Simulation summary

According to LDA, Li4Si2Se3S3 (space group P1) has a hole eff. mass (directional harmonic avg.) of 0.885 m_0 and a mixing enthalpy with respect to Cmc21 Li2SiS3 and Cmc21 Li2SiSe3 of 4.787 meV per atom.

At the r2SCAN+rVV10 level, a 2D sheet of Pb2GeBr6 (space group P-31m, trigonal) (2L) shows a hole eff. mass (directional harmonic avg.) of 2.666 m_0.

According to HSE06, BaAu2SnSe4 (space group I222, orthorhombic) has a hole eff. mass (directional harmonic avg.) of 0.548 m_0.

At the PBEsol level, LiCdInTeSe2 (space group P1, triclinic) shows a hole eff. mass (directional harmonic avg.) of 0.335 m_0, a shear modulus (VRH average) of 12.96 GPa, an E_VRH of 34.43 GPa, a highest zone-center phonon frequency of the computed cell of 382.3 cm-1, a mixing enthalpy with respect to Cm LiCdInSe3 and Cm LiCdInTe3 of -1.030 meV per atom and a Poisson's ratio (Voigt–Reuss–Hill average) of 0.329.

According to HSE06, Sr4PoS3 (space group Pm-3m, cubic) has a hole eff. mass (directional harmonic avg.) of 0.389 m_0, a shear modulus (VRH average) of 28.65 GPa, an E_VRH of 70.43 GPa, a highest zone-center phonon frequency of the computed cell of 187.4 cm-1, a mixing enthalpy with respect to Fm-3m SrPo and Fm-3m SrS of 126.8 meV per atom and a Poisson's ratio (Voigt–Reuss–Hill average) of 0.229.

According to HISS, Zn5S2SeTe2 (space group I-4m2, tetragonal) (remark: doubtful) has a hole eff. mass (directional harmonic avg.) of 0.361 m_0.

At the SCAN level, Al2SSe2 (space group Imm2) shows a hole eff. mass (directional harmonic avg.) of 1.250 m_0.

At the LDA level, CsRbIn2O2 (space group Cm, monoclinic) shows a hole eff. mass (directional harmonic avg.) of 0.950 m_0, a shear modulus (VRH average) of 15.76 GPa, an E_VRH of 40.12 GPa, a Poisson's ratio (Voigt–Reuss–Hill average) of 0.273 and a longitudinal sound velocity vl (polycrystalline) of 3.044 km/s.

According to TASK, AcBr2I (space group Cmcm) has a hole eff. mass (directional harmonic avg.) of 1.026 m_0.

According to r2SCAN, SrCuBiS3 (space group P2_1/m, monoclinic) (remark: doubtful) has a hole eff. mass (directional harmonic avg.) of 1.489 m_0.

At the r2SCAN level, Cu3AgSi2S2Se4 (space group P1, triclinic) shows a hole eff. mass (directional harmonic avg.) of 0.769 m_0 and a mixing enthalpy with respect to Cmc21 Cu2SiSSe2 and Cmc21 Ag2SiSSe2 of 8.179 meV per atom.

At the GAM level, NaAg3ZrSe2S2 (space group Cmm2, orthorhombic) shows a hole eff. mass (directional harmonic avg.) of 0.834 m_0, a shear modulus (VRH average) of 9.66 GPa, an E_VRH of 25.28 GPa, a highest zone-center phonon frequency of the computed cell of 334.1 cm-1, a mixing enthalpy with respect to P-43m NaAg3ZrSe4 and P-43m NaAg3ZrS4 of -1.301 meV per atom and a Poisson's ratio (Voigt–Reuss–Hill average) of 0.309.

At the PBEsol level, LiH4AsCO3 (space group P21/c) shows a hole eff. mass (directional harmonic avg.) of 4.672 m_0.

At the r2SCAN+rVV10 level, Zn2HfO4 (space group Pbam) shows a hole eff. mass (directional harmonic avg.) of 1.387 m_0.

At the r2SCAN+rVV10 level, CrAlSe3 (space group P2_1/m, monoclinic) shows a hole eff. mass (directional harmonic avg.) of 0.739 m_0 and a largest single-site spin moment (m_max) of 3.045 μ_B.

At the rVV10 level, a 2D sheet of ZrPtSSe3 (space group Cm, monoclinic) (2L) (remark: doubtful) shows a hole eff. mass (directional harmonic avg.) of 0.545 m_0.

According to r2SCAN+D3(BJ), Sn3S4Se2 (space group R3) has a hole eff. mass (directional harmonic avg.) of 1.172 m_0.

According to HSE06, Rb2NaLiCu2As2 (space group Pm, monoclinic) has a hole eff. mass (directional harmonic avg.) of 1.444 m_0 and a mixing enthalpy with respect to P21/m RbNaCuAs and P21/m RbLiCuAs of 15.60 meV per atom.

According to HSE03, a sheet of InGaSe3 (space group C2/m) (2 layers) (remark: doubtful) has a hole eff. mass (directional harmonic avg.) of 0.944 m_0.

At the r2SCAN+D3(BJ) level, Cd3Hg2S4Te (space group Imm2, orthorhombic) (remark: doubtful) shows a hole eff. mass (directional harmonic avg.) of 0.167 m_0.

At the rSCAN level, Ba3Sr3ZrO8 (space group C2/m) shows a hole eff. mass (directional harmonic avg.) of 0.911 m_0.

According to N12, Hf3PtSe8 (space group C2/m, monoclinic) has a hole eff. mass (directional harmonic avg.) of 0.359 m_0.

According to v2-sregTM, ZnIn2S4 (space group P-42m, tetragonal) has a hole eff. mass (directional harmonic avg.) of 0.472 m_0.

According to LAK, TlHgInCl6 (space group P312, trigonal) has a hole eff. mass (directional harmonic avg.) of 0.936 m_0.

According to PBEsol, wolframite-type MgMoO4 (remark: doubtful) has a hole eff. mass (directional harmonic avg.) of 2.919 m_0.

According to LDA, Hg3InGa2Te3I3 (space group P31m) has a hole eff. mass (directional harmonic avg.) of 0.256 m_0, a shear modulus (VRH average) of 15.37 GPa, an E_VRH of 40.20 GPa, a highest zone-center phonon frequency of the computed cell of 266.0 cm-1 and a Poisson's ratio (Voigt–Reuss–Hill average) of 0.308.

At the HLE17 level, Tl2PdHgCl6 (space group C2/m, monoclinic) (remark: doubtful) shows a hole eff. mass (directional harmonic avg.) of 2.446 m_0.

According to PBEsol, PbAt2 (space group R-3m, rhombohedral) has a hole eff. mass (directional harmonic avg.) of 0.554 m_0.

At the HSE06+D3(BJ) level, GeS2 (space group P4_2/nmc, tetragonal) shows a hole eff. mass (directional harmonic avg.) of 1.104 m_0.

According to vdW-DF3-opt1, MgCd3Se4 (space group P-43m, cubic) has a hole eff. mass (directional harmonic avg.) of 0.241 m_0.

At the r2SCAN+SOC level, Ba2GeNAs (space group P2_1/m, monoclinic) (remark: doubtful: the gap is so narrow that the bands may be inverted) shows a hole eff. mass (directional harmonic avg.) of 0.966 m_0.

At the LDA level, Li6VSbO8 (space group P2, monoclinic) (remark: doubtful) shows a hole eff. mass (directional harmonic avg.) of 1.747 m_0.